Simulation summary

At the DFT (PBEsol) level, Si substituting for Mo at the coincidence interface of tetragonal MoSi2(110) with β-Si3N4(0001) (one antisite atom per 0.53 nm², matched at 3:1 surface cells, rotated by 29.9°, Si3N4 strained by 3.1% and 2.8%) (remark: the same calculation in r2SCAN missed its lab check; an idealized interface, with no sites tried inside the Si3N4; the two sides sheared, so it depends on the coverage; the fracture surfaces are metastable; includes a transfer of charge that parted faces wouldn't have) shows a Rice–Wang ΔW_sep per antisite atom, antisite on the Si3N4 fracture surface (negative = embrittling) of -0.59 eV.